Computed values

When Al2Pt2RuCoTi2 (C222) is calculated with rSCAN (remark: doubtful: it includes the strain energy of another functional's geometry), the formation energy is -0.90 eV/atom.
When orthorhombic CaNi$_{2}$Si (Pmmn) (on the lattice of BaNi2Si) is calculated with DFT-PBEsol (remark: without LO-TO splitting), the highest optical phonon frequency at Γ is 376 cm-1.
We ran DSH on ZnO2 (Pa-3) and found that its theoretical direct gap E$_{g}$,dir is 6.027 eV.
We ran PET-OMAD-S+D3(BJ) (machine-learned potential) on CdAlSbTe (R3m) and found that its cell volume per atom is 30.3 Å³/atom.
We ran DFT-PBEsol on monoclinic Na$_{2}$CrOCl$_{5}$ (Cm) (remark: doubtful) and found that its electron band mass is 7.16 m_e.
When cubic ordered CdTe$_{0.25}$S$_{0.75}$ (P-43m) is calculated with PET-OMAD-S (machine-learned potential), the cell volume per atom is 26.9 Å³/atom.
When hexagonal NbSnS$_{2}$Se$_{2}$ (P-6m2) (at 2 GPa) is calculated with HSE06+D3(BJ), the cell volume per atom is 19.9 Å³/atom.
We ran PBEsol+SOC on Ti2PdCoZn2In2 (P-4m2) and found that its density of states within about 0.2 eV of the Fermi energy is 0.363 states/eV per atom.
We ran HISS on orthorhombic Pb$_{2}$ZnSnS$_{4}$ (Pmm2) (on the lattice of Pb2CdSnS4) and found that its theoretical band gap is 0.29 eV.
We ran DFT (r2SCAN) on BeCdZn2Te4 (R3m) and found that its harmonic mean of the directional hole effective masses is 0.311 m_e.
When orthorhombic W$_{6}$MoRh (Cmmm) is calculated with PET-MAD-S 1.6 (machine-learned potential) (remark: without LO-TO splitting), the highest optical phonon frequency at Γ is 230 cm-1.
We ran PET-MAD-S 1.6 (machine-learned potential) on tetragonal ordered BaSe$_{0.75}$Te$_{0.25}$ (I4/mmm) and found that its cell volume per atom is 38.3 Å³/atom.